compound  case  functional  remark  barrier to permeation (highest point of the easiest path through the glass, relative to the free gas) [eV]  barrier to diffusion (highest point of the easiest path through the glass, relative to the lowest site) [eV]
amorphous TiSi2O6  one CO2 molecule, at one cell's bottleneck, in a ring of 3 Ti, 3 Si and 6 O atoms, centred 2.28 Å from the nearest atom of the undisturbed glass, closest contact O to O 2.58 Å  r²SCAN on r²SCAN+rVV10 geometries  not checked against measurements; a learned potential made the glass; for the intact gas, which may also react with the glass  1.13  1.33